Simulation summary

crystal & system & functional & remark & net Bader charge of the germanium atom under attack [e] & net Bader charge on the departing Ge [e] & Bader charge of the molecule-derived N [e] & Bader charge q(H) of the transferred atom [e] \\
\hline
GeSe (amorphous) & reaction Ge-Ge + NH3 → Ge-NH2 + H-Ge of one molecule with one Ge-Ge bond, at one 2.47 Å bond picked as typical, with the attacked Ge bonded to 2 Se and 2 Ge, and the leaving Ge to 2 Se and 2 Ge at angles of 91°, 102° and 151° to the bond, in the product & r2SCAN+rVV10 & a learned potential made the glass & 0.97 & 0.84 & -1.36 & -0.23 \\